Calculated properties

EuOs₄Sb₁₂ (Im3̄, no. 204) by LDA → formation energy per atom -0.2 eV/atom
beta-K2SO4-type Tl₂SeO₄ by r2SCAN+D4 → formation energy per atom -1.0 eV/atom [observed: formation enthalpy -0.935 eV/atom (298 K)]